{"formula": "HfZr2Zn3", "sg": "P4/mmm", "case": "(110) surface, 7.0 Å film", "xc": "r2SCAN meta-GGA", "surface energy [J/m^2]": 1.86}
{"formula": "CsClF2", "sg": "C2/m", "case": "(010) surface plane, 12.1 Å thick layer", "xc": "r2SCAN meta-GGA", "surface energy [J/m^2]": 0.16}
{"formula": "molybdenum manganese iridium silicide (MoMnIrSi)", "sg": "F-43m", "case": "(110) surface plane, 8.4 Å thick layer", "xc": "GGA-PBEsol", "remark": "doubtful", "surface energy [J/m^2]": 2.60}
{"formula": "HfCu2Al", "sg": "P63/mmc", "case": "(10-10) surface, 7.2 Å film", "xc": "GGA-PBEsol", "surface energy [J/m^2]": 2.47}
{"formula": "Sr-Au-Bi compound SrAuBi", "sg": "F-43m", "case": "(110) surface plane, 10.0 Å thick layer", "xc": "BEEF-vdW", "remark": "doubtful: it includes the strain energy of another functional's geometry", "surface energy [J/m^2]": 0.51}
{"formula": "barium thorium silver selenide (Ba2ThAg2Se5)", "sg": "C2/m", "case": "(010) surface plane, 6.5 Å thick layer", "xc": "r²SCAN+SOC", "remark": "doubtful: it includes the strain energy of another functional's geometry", "surface energy [J/m^2]": 0.75}
{"formula": "Al4PAs2Sb", "sg": "I-42m", "case": "(100) surface plane, 14.4 Å thick layer", "xc": "DFT-LDA", "remark": "doubtful: it includes the strain energy of another functional's geometry", "surface energy [J/m^2]": 1.18}
{"formula": "Zn2NI", "sg": "Pnma", "case": "(100) surface plane, 9.5 Å thick layer", "xc": "GGA-PBEsol", "surface energy [J/m^2]": 0.64}